Formula & Space group & System & Method & Remark & net spin magnetisation per cell [Bohr magnetons] \\
\hline
Li2MnSnSe4 & I-4 & substitutional Sb impurity at the Mn site, 1 out of 4 & CAM-B3LYP & doubtful: the k-mesh, or the interpolation on it, may be too coarse & 4 \\